Simulation summary

At the HSE06-D3(BJ)//r²SCAN+rVV10 level, the reaction Zn-O-H* + InMe3 → Zn-O-InMe2* + CH4 (next cycle's ligand exchange; following O-H* + ZnMe2 → O-ZnMe* + CH4 and then O-ZnMe* + H2O → O-Zn(OH)* + CH4; the grafted Zn is bonded to one O and one OH of the surface) on (101) face of α-cristobalite (SiO2) bearing 4.9 single silanols (≡Si–OH) per square nanometre (slab area 1.63 nm² per cell) (remark: r2SCAN+rVV10 missed its lab check on barriers; a lower path may exist) shows a barrier height ΔE‡ referenced to the adsorbed reactant state of 0.99 eV and a ΔE‡ relative to separated reactants of -0.10 eV.

According to PBEsol ΔSCF on r²SCAN+rVV10 geometries, a C atom (in C6H18N3Sn; bonded to 3 H and N; one of 6 alike) of the adsorbed product of the step N-H* + Sn(NMe2)4 → N-Sn(NMe2)3* + HNMe2 on AlN(10-10) with one NH2 adsorbed at each top-layer Al site and one H at each top-layer N site (surface coverage 1.08 nm⁻²) (remark: not checked against measurements; the product may have lower forms) has a ΔEB(C 1s) vs. gas-phase Sn[N(CH3)2]4 (C bonded to 3 H and N) of -1.70 eV.

According to binary-encounter-Bethe (BEB) theory on G0W0 levels//ωB97X-D3(BJ), gaseous ScH(vinyl)2 (name: hydridodivinylscandium) (remark: not checked against measurements) has a ⟨σ_ion v⟩ for Maxwellian electrons at kT_e = 2 eV of 6.4e-16 m³/s, a ⟨σ_ion v⟩ for Maxwellian electrons at kT_e = 3 eV of 4.6e-15 m³/s, a ⟨σ_ion v⟩ for Maxwellian electrons at kT_e = 5 eV of 2.6e-14 m³/s and a ⟨σ_ion v⟩ for Maxwellian electrons at kT_e = 10 eV of 1.2e-13 m³/s.

At the DD-PBE0 on HSE06 geometries level, Ti on Si's site next to interstitial C in 4H-SiC (P63mc) (4H polytype, charge -1, spin 1/2, on the quasi-cubic site of Si, about Cs symmetry, nucleus: Si with 4 C at 1.85 to 1.90 Å, 2.89 Å from the atom with the most spin, mean of 2 alike) (remark: the isotropic part lacks core polarization) shows an isotropic HFCC of ²⁹Si of -22.3 MHz and an anisotropic HF interaction constant b for ²⁹Si (defined by A∥ = a + 2b) of -0.73 MHz.

According to r²SCAN on r²SCAN+rVV10 geometries, an m-HfO2 (-111) slab in vacuum (P21/c, 6 cation layers) (2 H2O per side, doping 2 Y_Hf and 1 V_O per 44 Å² cell, dopants in the cation layer under the surface one) (remark: not checked against measurements) has an E_sol vs. Y2O3 (bixbyite, consumed) and HfO2 (monoclinic, released) of 0.615 eV per Y.

According to HSE06 on r²SCAN geometries, an In atom (neighbours O at 2.01, 2.09, 2.09 and 2.11 Å; nearest metal In at 3.11 Å; 2.25 Å from the defect) at an O vacancy (charge +2; the missing O was bonded to 2 In and 2 Zn; nearest metals Zn at 2.1 Å, In at 2.3 Å, In at 2.3 Å, Zn at 2.4 Å and Zn at 3.5 Å) in amorphous InGaZnO_x (In/Ga/Zn molar ratio 2/1/3) (remark: such values missed their lab check, which had only other elements; a learned potential made the glass) has a ¹¹⁵In NMR quadrupolar coupling parameter C_Q of 364 MHz and an asymmetry parameter of the nuclear quadrupole interaction of 0.78.

According to PBEsol ΔSCF on r²SCAN+rVV10 geometries, a Ti atom (in Cl3Ti; bonded to 3 Cl, and to O of the surface) of the adsorbed product of the step O-H* + TiCl4 → O-TiCl3* + HCl on GaAs(110) with one OH adsorbed at each top-layer Ga site and one H at each top-layer As site (surface coverage 0.74 nm⁻²) (remark: not checked against measurements; the surface is metastable, as it has a lower form; the product may have lower forms; less sure, as electrons probably drifted into a level that the hole pulls down; less sure for a transition metal in a compound) has a ΔBE(Ti 2p3/2) vs. gas-phase TiCl4 (reference Ti bonded to 4 Cl) of -2.81 eV.

At the r²SCAN+rVV10 level, the reaction O-AlMe2* + N2O → O-AlMe(OMe)* + N2 (oxidant's insertion; following O-H* + AlMe3 → O-AlMe2* + CH4; the grafted Al is bonded to one O and one OH of the surface) on hydroxylated α-Al2O3(0001), with 15.3 bridging OH per nm² (1.37 nm² cell) shows a qB(reacting Al, TS) of 2.52 e, a qB(reacting C, TS) of -0.37 e, a qB(reacting N, TS) of 0.06 e and a qB(reacting O, TS) of -0.61 e.

According to transition-state theory with Eckart tunneling on ωB97M-V//ωB97X-D3(BJ), Cu(acac)2 + Al(C2H5)3 → Cu(C2H5)(acac) + Al(C2H5)2(acac) (ligand exchange, gas phase) (acac: acetylacetonate) (remark: not checked against measurements; a far lower saddle may exist; overstated, as the saddle lies below the reactants) has a log₁₀ of the second-order rate constant (cm³ molecule⁻¹ s⁻¹) in the infinite-pressure limit at 100 °C of -14.6, a log₁₀ of the second-order rate constant (cm³ molecule⁻¹ s⁻¹) in the infinite-pressure limit at 200 °C of -15.0, a log₁₀ of the second-order rate constant (cm³ molecule⁻¹ s⁻¹) in the infinite-pressure limit at 300 °C of -15.3 and a log₁₀ of the second-order rate constant (cm³ molecule⁻¹ s⁻¹) in the infinite-pressure limit at 400 °C of -15.4.

At the dielectric-dependent r²SCAN hybrid on r²SCAN geometries level, As_Al substitutional defect in the Al core of a 60° full dislocation in AlAs (F-43m, #216) (Burgers vector 1/2⟨110⟩, line along ⟨110⟩, glide plane (111), core structure: glide set, with a 5/7 ring and a single period, one defect per 16.1 Å of line) (remark: the same calculation in r2SCAN missed its lab check in Si) shows a dislocation binding energy with the Fermi level at the middle of the band gap, positive if attractive, defect charge +1 in the bulk and 0 at the dislocation core of 3.11 eV.

According to PBEsol on HSE06 geometries, the Si–Si complex (Si_Hf–Si_Hf) in HfSiO4 (I41/amd, #141) (charge +1, spin 1/2, about C1 symmetry, nucleus: Si with 4 O at 1.59 to 1.68 Å, part of the defect, 3.97 Å from the atom with the most spin) (remark: the isotropic part lacks core polarization) has an isotropic HFCC of ²⁹Si of 0.04 MHz and an anisotropic HF interaction constant b for ²⁹Si (defined by A∥ = a + 2b) of -0.17 MHz.

According to HSE06-D3(BJ)//r²SCAN+rVV10, the etch step (*Si)GeCl3 → *SiCl + GeCl2(g) (GeCl2 leaving; once the site has reacted with 2 HCl) on dimerized Si0.5Ge0.5(100)-(2×1) with all dimer atoms singly capped by chlorine (Ge–Cl = 2.15/2.15/2.15 Å and Ge–Si = 2.43 Å at the reacting Ge before scission of its 2.15 and 2.43 Å bonds, 1.22 nm² supercell) (remark: r2SCAN+rVV10 missed its lab check on barriers; includes the strain of a crowded layer; may include the relief of strain in an etched pit; one random arrangement of the alloy) has an activation energy of the reverse reaction starting from the adsorbed products of 1.07 eV.

At the r²SCAN+rVV10 level, a shorted capacitor of wurtzite AlN (0001) between Al(111) electrodes (8 cation planes thick, fcc Al strained to fit the film, abrupt single-domain model, polarized from bottom to top, with one N vacancy in the layer of cation plane 2 from the bottom, one per 58 Å², neutral cell, planes counted from the interface that the polarization points away from) (remark: not checked against measurements; an electrode reconstructed) shows an average atoms-in-molecules (AIM) charge per cation in cation layer 7 of 2.40 e and an average atoms-in-molecules (AIM) charge per cation in cation layer 8 of 2.11 e.

According to PBEsol, bismuth diffusion along the Σ11 (113)[1-10] symmetric tilt grain boundary in face-centered cubic rhodium (remark: the same calculation in r2SCAN missed its lab check) has a segregation energy relative to the most stable site in bulk Rh (negative = favourable) of -0.54 eV.

At the optB88-vdW//rev-vdW-DF2 level, the reaction CH3C(CH2)CH3* → CH3C(CH2)CH2* + H* on Al/Ru-terminated RuAl(110) (remark: the same calculation in rev-vdW-DF2 missed its lab check) shows a forward activation barrier from the adsorbed reactant of 0.39 eV and a transition-state energy referenced to the vapor-phase reactant of -0.81 eV.

According to optB88-vdW//rev-vdW-DF2, [CH3][N]1[SiH]2[N]([CH3])[C]12[CH3] adsorbed on Ni/Si-terminated NiSi(010) (axes b < a < c) (remark: the same calculation in rev-vdW-DF2 missed its lab check on binding energies; a pose with a barely broken bond is lower; some starts fell apart, so it may be short-lived) has a G_ads (harmonic), 10 Pa, 200 °C of -1.51 eV, a G_ads (harmonic), 10 Pa, 300 °C of -1.15 eV and a G_ads (harmonic), 10 Pa, 400 °C of -0.81 eV.

According to RPBE ΔSCF on r²SCAN+rVV10 geometries, a Si atom (in a molecule with no bond to the surface; bonded to C and 3 Cl) of intact adsorbed Si(nPr)Cl3 on bare Cu(111) slab (surface coverage 1.14 nm⁻²) (remark: not checked against measurements; at best metastable, as a reacted form is lower; a charge-transfer final state, so the main line may lie higher) has a core-level Si 2p3/2 binding-energy shift (relative to Si bonded to C and 3 Cl in gaseous Si(nPr)Cl3, after adding the adsorbate-free surface's work function) of -1.30 eV.

At the ωB97M-V/C-PCM//B3LYP-D4 level, the aqueous cleavage of the Si-O bond of SiF3-OSi(OH)3 (a cluster model of SiO2) by OH⁻ (6 further explicit waters, etchant at 1 mol/L, associative path) (remark: this method missed its lab check; in ωB97M-V/SMD it lies below a neighboring minimum, so is no barrier from that side) shows a ΔG(isolated reactants → TS4 with 2 H transfers) at 25 °C of -32.4 kJ mol⁻¹ and a Gibbs free energy of TS5 (H transfer) relative to the separated reactants at 25 °C of -33.9 kJ mol⁻¹.

At the r²SCAN + T-matrix and Boltzmann transport level, the zinc monovacancy (V_Zn) in zinc-blende ZnSe (F-43m, #216) (charge state -2, free-carrier scattering neglected) (remark: this method missed its lab check on dopants that give free carriers; the defect's scattering is probably a little low; a lower structure may have been missed; this charge state may not be the stable one) shows a n_defect for a 10% reduction in κL at 300 K of 1.2e+19 per cm³ and a n_defect for a 50% reduction in κL at 300 K of 2e+20 per cm³.

At the r²SCAN molecular dynamics level, the Te primary knock-on atom (PKA) in Sb2Te3 (tetradymite structure, 3 bonded Sb neighbours, 140-atom simulation cell, 0 K, lattice from r2SCAN+rVV10, PKA velocity along [-1 0.34 0.66 -0.45], misaligned 100° from the nearest bond direction, straight-line closest approach 1.7 Å to the Te atom 3.5 Å downstream, single MD trajectory after a 22.6 eV recoil) shows a number of displaced atoms remaining (interstitial, off-site or antisite) of 2, a number of same-species replacements of 1 and a final displacement of the primary knock-on atom of 3.4 Å.

At the r²SCAN+rVV10 level, SiMe2(NMe2)2 adsorbed on bare monoclinic HfO2(001) (adsorbed without dissociation, 0.95/nm²) (remark: the surface is metastable, as it has a lower form; a bond of the surface opens) shows a shortest N-Hf bond length between adsorbate and surface of 2.32 Å, a largest change in Si-N bond length on adsorption of 0.115 Å, a largest change in C-N bond length on adsorption of 0.052 Å and a largest change in Si-C bond length on adsorption of -0.015 Å.

At the RPBE//r²SCAN+rVV10 level, the reaction Zr(tfac)4* + 4 H* (on O) → Zr vacancy holding 4 H + Zr(tfac)4(g) (tfac = trifluoroacetylacetonate) at a top Zr atom (originally bonded to 6 O) on pristine monoclinic ZrO2(-111) (1.33 nm^2 surface supercell) (remark: not checked against measurements; a state may be metastable; crowded by its periodic images) shows an E_des of the etch product of -0.89 eV.

At the optB86b-vdW on r²SCAN geometries level, Nb diffusing interstitially in MoN (Pnma, #62) (setting with b shortest and a longest) (remark: not checked against measurements; the perfect host can distort, which makes this less sure) shows an Em along [010] of 2.58 eV, an Em (3D) of 2.67 eV, a highest saddle-point energy along the Nb diffusion path relative to bulk Nb of 9.45 eV, a relative energy of the true interstitial configuration, referenced to the most stable configuration with the atom on a host site of 1.62 eV and an activation energy for migration as a true interstitial, with no stop on a host atom's site of 1.85 eV.

At the r2SCAN level, phosphorus trapped by the silicon vacancy in VSi2 (P6222, #180) (P coordination: 5 V + 9 Si) (remark: not checked against measurements) shows an interstitial P–vacancy binding energy without zero-point correction (positive = attractive) of 6.34 eV and a vacancy trapping energy of interstitial phosphorus with zero-point correction (positive when trapping is favorable) of 6.36 eV.